Calculated properties

amorphous indium-gallium oxide (1:5 In:Ga), O atom (bonded to 3 Ga; 2.95 Å from the defect) at an O vacancy holding two H (charge 0; as two H on metals; the missing O was bonded to 3 Ga; nearest metals Ga at 1.9 Å, Ga at 2.0 Å, Ga at 2.1 Å, Ga at 3.7 Å and Ga at 3.9 Å) | r2SCAN (remark: not checked against measurements; a learned potential made the glass; with the core hole its sign may differ) | initial-state chemical shift of the O 1s binding energy from its mean in the defect-free film: 0.84 eV | initial-state O 1s core-level binding energy shift relative to the same atom in the defect-free structure: 0.07 eV
aq. H2O2 oxidation of Ge(SiH3)(OH)2-SiH3 (Ge-Si bond, SiGe cluster model), 1 further explicit water, etchant at 1 mol/L, multistep oxidation | ωB97M-V/SMD//B3LYP-D4 (remark: this method missed its lab check; ωB97M-V's barriers for Ge and SiGe are far above those from measured etch rates) | ΔZPVE term in ΔG‡ (25 °C): 0.8 kJ mol⁻¹ | thermal enthalpy term ΔH‡_therm of the Gibbs energy of activation at 25 °C: -5.7 kJ mol⁻¹
amorphous gallium-zinc oxide (1:2 Ga:Zn), O atom (bonded to 4 Zn; 3.18 Å from the defect) at interstitial H (charge -1; as H on metal; nearest metals Ga at 1.7 Å, Zn at 1.7 Å, Ga at 2.6 Å, Zn at 2.9 Å and Zn at 3.3 Å) | HSE06 on r2SCAN geometries (remark: such values missed their lab check; a learned potential made the glass; usually not the lowest form at this charge) | ¹⁷O quadrupole coupling C_Q (eQV_zz/h): -1.40 MHz
a Ga dangling bond (backed by three N) with Ge in place of the Ga near the interface of SiO2 on the polar faces of Al0.25Ga0.75N, 0.5 Å into the Al0.25Ga0.75N from interface 1, the metal face, (0001), of Al0.25Ga0.75N against SiO2 | TASK (remark: one site in one model; a metastable level in HSE06; includes a wider rearrangement of the stack; the carrier is trapped on other atoms nearby; the same calculation in HSE06 missed its lab check) | thermodynamic charge-state transition energy (0/-1) from the valence band top of Al0.25Ga0.75N: 3.46 eV
clean AlN(10-10) surface, surface Al atom (bonded to 3 N, and to O of the adsorbate; level with the adsorbate-free surface's top heavy atom; one of 2 alike) beside reacted hexafluoroacetylacetone (enol) (split into C5H2F5O2 (on Al and N) and F (on Al)), surface coverage 1.08 nm⁻² | PBEsol ΔSCF on r2SCAN+rVV10 geometries (remark: its lab check passed, but had no case like this; other products may be lower) | Al 2p3/2 chemical shift referenced to the substrate's own Al 2p3/2 line: 1.08 eV
silicon–oxygen bond rupture in a cluster model of P2O5–SiO2 glass, SiF3-OPO(OH)2, on reaction with H3PO4 in aqueous media, plus 3 explicit H2O, etchant conc. 1 M, proceeding associatively | PBE0-D3(BJ)/SMD//B3LYP-D4 (remark: this method missed its lab check) | relative Gibbs energy of the pre-reactive complex (25 °C, separated reactants as zero): -13.2 kJ mol⁻¹ | free energy of the Si–O bond-forming transition state TS1 relative to the isolated reactants at 25 °C: -3.7 kJ mol⁻¹ | free energy ΔG of the reaction intermediate referenced to infinitely separated reactants (adduct, 25 °C): -32.5 kJ mol⁻¹ | Gibbs energy change from the separated reactants to transition state 2 (Si–O bond scission accompanied by 2 hydrogen transfers) at 25 °C: -1.5 kJ mol⁻¹ | ΔG_PC relative to isolated reactants (T = 25 °C): -27.9 kJ mol⁻¹
bixbyite Y2O3, Zr atom occupying an Y lattice site (Zr_Y), Y site with 6 O ligands, mean bond length 2.28 Å, net spin moment 0 μB when the charge is +1 and 1 μB when it is 0, metastable geometry at charge +1 | HSE06 (remark: the host also self-traps holes; such values missed their lab check) | FWHM at 0 K of the luminescence from hole capture by a centre of charge 0: 0.57 eV
thermal ALD of CuAl2 on Al/Cu-terminated θ-CuAl2(101) from Cu(dmap)2, then AlH3(N(CH3)3), doses: 10 Pa for 2 s then 100 Pa for 10 s, with 5 s purges, dmap: 1-dimethylamino-2-propoxide | a mean-field microkinetic model on optB88-vdW//rev-vdW-DF2 (worse than guessing on published processes) (remark: this model missed its lab check; the precursor already loosens a ligand as it lands; the model has no sink for the precursor's carbon, so any that stays limits growth; some by-products' volatility is assumed; saturation is unsure, as dense layers rebuild the surface; the cycles deposit an excess of the co-reactant's metal, off the film's composition, with solid Al2O3 favoured; the co-reactant alone keeps depositing its own metal) | net per-cycle Al growth at 300 °C: 78000 atoms/nm² | net per-cycle Cu growth at 300 °C: 1.2 atoms/nm²